Simulation summary

r²SCAN gives TaNaO₃ [R3̄] (remark: doubtful) a m_h* (harmonic average over directions) of 2.363 mₑ.

PBEsol predicts that a neutral In self-interstitial (Inᵢ) in GaIn₃N₄ [R3m] (32-atom supercell, elemental reference states) has an E_f of 5.7 eV.